optPBE-vdW gives As4Fe (C2/m, #12) a ΔEf of -0.09 eV per atom. SevenNet-0 (machine-learned potential) predicts that the Al3La3RhSn2(10-10) surface (P-62m, #189) (12.9 Å thick film) has a γ_surf of 0.76 J/m^2.